DFT results

| Compound | Space group | Method | Result |
|---|---|---|---|
| CdHg6S7 | No. 160 | SevenNet-0 (machine-learned potential) | elastic constant C44 6.90 GPa; Poisson's ratio (Hill average) 0.412; longitudinal speed of sound in a polycrystal 2.901 km/s; transverse speed of sound in a polycrystal 1.121 km/s; elastic Debye temperature 126.2 K |
| VCu7 | No. 225 | hybrid DFT (HSE06) | elastic constant C44 73.11 GPa; largest spin moment on one atom 2.452 μB; Poisson's ratio (Hill average) 0.333; longitudinal speed of sound in a polycrystal 4.678 km/s; transverse speed of sound in a polycrystal 2.343 km/s; elastic Debye temperature 336.2 K |
| Ta2Nb3HfC6 | No. 156 | MACE-MPA-0 (machine-learned potential) | elastic constant C44 223.8 GPa; Poisson's ratio (Hill average) 0.256; longitudinal speed of sound in a polycrystal 7.500 km/s; transverse speed of sound in a polycrystal 4.295 km/s; elastic Debye temperature 629.6 K |
| NbHf2SiC4 | No. 156 | MACE-MPA-0 (machine-learned potential) | elastic constant C44 35.70 GPa; Poisson's ratio (Hill average) 0.373; longitudinal speed of sound in a polycrystal 5.018 km/s; transverse speed of sound in a polycrystal 2.256 km/s; elastic Debye temperature 311.6 K |